According to TM, Ag2HgSnS2Se2 (Cm) has a reflectance at 589 nm of 27.51 %, a refractive index at 589 nm of 2.901, a refractive index at 193 nm of 2.023 and an extinction coefficient at 193 nm of 1.822.

According to MVS, Sb2Te2Se (Immm) has a reflectance at 589 nm of 56.05 %, an extinction coefficient at 589 nm of 3.321, a refractive index at 193 nm of 0.985 and an extinction coefficient at 193 nm of 1.395.

According to r2SCAN, Fe5Hf4Y (P4/mmm) has a reflectance at 589 nm of 49.89 %, a refractive index at 589 nm of 3.669, an extinction coefficient at 589 nm of 2.736, a refractive index at 193 nm of 1.601 and an extinction coefficient at 193 nm of 2.802.

According to WC, SnCdAg2Te4 (I-42m) has a reflectance at 589 nm of 30.27 %, a refractive index at 589 nm of 3.227, an extinction coefficient at 589 nm of 0.803, a refractive index at 193 nm of 1.225 and an extinction coefficient at 193 nm of 1.963.

At the PBEsol level, Ga2Co4WMg (P4/mmm) shows a reflectance at 589 nm of 47.68 %, a refractive index at 193 nm of 1.957 and an extinction coefficient at 193 nm of 2.224.

At the r2SCAN level, Co8WTiTa2 (P-4m2) (P = 4 GPa) shows a reflectance at 589 nm of 59.66 %, a refractive index at 589 nm of 3.250, an extinction coefficient at 589 nm of 3.764, a refractive index at 193 nm of 1.282 and an extinction coefficient at 193 nm of 2.367.

According to PBEsol, SnNiTh2N2As2 (P-4m2) has a reflectance at 589 nm of 44.30 %, a refractive index at 589 nm of 4.262, an extinction coefficient at 589 nm of 1.709, a refractive index at 193 nm of 1.270 and an extinction coefficient at 193 nm of 2.458.

According to r2SCAN+rVV10, SnMoO2 (P3m1) has a reflectance at 589 nm of 83.68 %, a refractive index at 589 nm of 0.846, an extinction coefficient at 589 nm of 4.163, a refractive index at 193 nm of 1.954 and an extinction coefficient at 193 nm of 1.167.